DFT results

Crystal & Space group & System & Functional & Average isomer shift relative to InSb [mm/s] \\
\hline
La1 Pd2 Sb2 & P4/nmm & Sb-121 Mossbauer data & DFT (r2SCAN) & 0.67 \\
Ba3 Sb3 Y1 & C2/c & Sb-121 Mossbauer data & r²SCAN+rVV10 & 1.19 \\
F6 K2 O4 S1 Sb2 & P2$_1$/c & Sb-121 Mossbauer data & DFT (r2SCAN) & -6.06 \\
F16 Sb2 Xe1 & P$\bar{1}$ & Sb-121 Mossbauer data & r²SCAN+rVV10 & 9.69 \\
Sb5 Si1 Y10 & Pmc2$_1$ & Sb-121 Mossbauer data & r²SCAN+rVV10 & 1.79 \\
K2 O7 Sb4 & C2/c & Sb-121 Mossbauer data & DFT (r2SCAN) & -2.22 \\
KGaSb4 & Pnma & 121Sb Mössbauer spectrum & r²SCAN+rVV10 & -1.19 \\
Ag1 Pd3 Sb8 & R$\bar{3}$ & Sb-121 Mossbauer data & DFT (r2SCAN) & -1.42 \\
Ba1 Mg1 Sb2 & I4/mmm & Sb-121 Mossbauer data & r²SCAN+rVV10 & -0.15 \\
Fe3 O24 P6 Sb2 V1 & P1 & Sb-121 Mossbauer data & DFT (r2SCAN) & -8.02 \\
Ir2 Sb2 V1 Y1 & Pmn2$_1$ & Sb-121 Mossbauer data & DFT (r2SCAN) & 2.34 \\
As1 Sb3 Sn1 & Cc & Sb-121 Mossbauer data & r²SCAN+rVV10 & -2.60 \\